DFT results

| formula | system | functional | remark | isotropic value of the ⁶⁷Zn hyperfine A tensor [MHz] | principal value of A(⁶⁷Zn) with the smallest magnitude [MHz] | principal value of A(⁶⁷Zn) with the second-largest magnitude [MHz] | ⁶⁷Zn hyperfine coupling Azz (largest-magnitude principal value) [MHz] |
|---|---|---|---|---|---|---|---|
| low-density amorphous InGaZnO4 (4.75 g/cm³) | Zn atom (neighbours O at 1.85, 1.86 and 2.00 Å; nearest metal Ga at 3.13 Å; 4.3 Å from the defect) at interstitial H (charge 0; as H on metal; nearest metals In at 1.8 Å, Ga at 3.0 Å, Ga at 3.6 Å, Zn at 3.6 Å and Zn at 4.3 Å) | LAK on r2SCAN geometries | a learned potential made the glass; the structure isn't a minimum in HSE06; the isotropic part lacks core polarization; this form is never the stable one in HSE06 | -14.4 | -10.7 | -13.3 | -19.3 |
| amorphous Ga-Zn oxide (Ga:Zn = 1:5) | Zn atom (neighbours O at 1.88, 1.94 and 2.21 Å; nearest metal Zn at 2.80 Å; 1.83 Å from the defect) at an O vacancy (charge +1; the missing O was bonded to 1 Ga and 2 Zn; nearest metals Ga at 1.8 Å, Zn at 1.8 Å, Zn at 1.8 Å, Zn at 3.1 Å and Zn at 3.4 Å) | LAK on r2SCAN geometries | not checked against measurements; a learned potential made the glass; the isotropic part lacks core polarization; this form is never the stable one in HSE06 | 79.0 | 71.0 | 73.0 | 94.0 |